Computed values

Al2Se2S in Cm / r²SCAN+D3(BJ) / mean distance from the Al site to its first shell of neighbours: 2.454 Å
monoclinic LuScAl4S8 in C2/m / DFT-PBEsol / mean distance from the Al site to its first shell of neighbours: 2.403 Å